Al8CaCu6O24Pb (space group Pm-3) was studied in r2SCAN, where its shear modulus μ equals 137 GPa and its elastic modulus equals 342 GPa.
Within r²SCAN+U, Mg2MnNiO4 (space group P4/mmm) is found to have a shear modulus μ of 107 GPa and an elastic modulus of 266 GPa.
Within r2SCAN, Hf10C6As5 (space group P63/mmc) is found to have a shear modulus μ of 123 GPa and an elastic modulus of 301 GPa.
Within r²SCAN+rVV10, NiPSe (space group Pbcn) is found to have a shear modulus μ of 47 GPa and an elastic modulus of 114 GPa.
Within r²SCAN+rVV10, β-O5V2 is found to have a shear modulus μ of 48 GPa and an elastic modulus of 115 GPa.
Within r²SCAN+D4, LiSbS2 (space group C2/m) is found to have a shear modulus μ of 15 GPa and an elastic modulus of 39 GPa.
ordered LiGa0.25Al0.75O2 (space group R-3m) was studied in r2SCAN, where its shear modulus μ equals 107 GPa and its elastic modulus equals 259 GPa.
FHOZn (space group Pnma) was studied in r2SCAN, where its shear modulus μ equals 33 GPa and its elastic modulus equals 88 GPa.
Within r²SCAN+rVV10, ClF2Pr (space group P2_1/m) is found to have a shear modulus μ of 26 GPa and an elastic modulus of 67 GPa.
As4AuLa2 (space group Pm) was studied in r2SCAN, where its shear modulus μ equals 36 GPa and its elastic modulus equals 93 GPa.
Tm7P3S6 (space group P-31m) was studied in r²SCAN+rVV10, where its shear modulus μ equals 48 GPa and its elastic modulus equals 118 GPa.
GaGe5Sb4Te2Ti6 (space group Pmm2) was studied in r2SCAN, where its shear modulus μ equals 49 GPa and its elastic modulus equals 112 GPa.
Al2Ir2Si (space group P-3m1) was studied in r2SCAN, where its shear modulus μ equals 87 GPa and its elastic modulus equals 230 GPa.
Within r²SCAN+U, FeGeLiO4 (space group Pnma) is found to have a shear modulus μ of 69 GPa and an elastic modulus of 173 GPa.
Within r²SCAN+U, Ni7O24Ti9 (space group P1) is found to have a shear modulus μ of 89 GPa and an elastic modulus of 233 GPa.
Within r2SCAN, CaO2 (space group Pa-3) is found to have a shear modulus μ of 18 GPa and an elastic modulus of 52 GPa.
NNbO7Rb4Sr2Zr (space group P1) was studied in r²SCAN+rVV10, where its shear modulus μ equals 44 GPa and its elastic modulus equals 109 GPa.
Fe9LaSi4 (space group I4/mcm) was studied in r2SCAN, where its shear modulus μ equals 64 GPa and its elastic modulus equals 162 GPa.
BaBi4CsO18Rb5Zr4 (space group P3m1) was studied in r2SCAN, where its shear modulus μ equals 37 GPa and its elastic modulus equals 92 GPa.
SbScSi5Zr3 (space group Cmcm) was studied in r2SCAN, where its shear modulus μ equals 90 GPa and its elastic modulus equals 218 GPa.
Within r²SCAN+rVV10, AsGa3S3 (space group Cmc2_1) is found to have a shear modulus μ of 32 GPa and an elastic modulus of 80 GPa.
Within r2SCAN, N7Nb8O9 (space group P1) is found to have a shear modulus μ of 117 GPa and an elastic modulus of 305 GPa.
Within r2SCAN, SiTcW8 (space group P4mm) is found to have a shear modulus μ of 133 GPa and an elastic modulus of 350 GPa.
orthorhombic O4PV (space group Cmcm) was studied in r2SCAN, where its shear modulus μ equals 70 GPa and its elastic modulus equals 175 GPa.